Ag substituting for Pd in TiPdSi (Pnma) (1 in 8) was studied in PBEsol, where its substitutional energy equals 1.75 eV.
Within PBEsol, rhombohedral In2O3 is found to have a median energy of optical transitions of 6.989 eV.